First-principles data

r2SCAN+rVV10 run on oxygen adatom on a clean silver (111) surface, coverage 0.87 per nm² finished: shortest O(adsorbate)-Ag(surface) bond length = 2.12 angstrom